When Ta15SnGeC14 [#164] is calculated with r2SCAN, the formation energy is -0.62 eV atom⁻¹.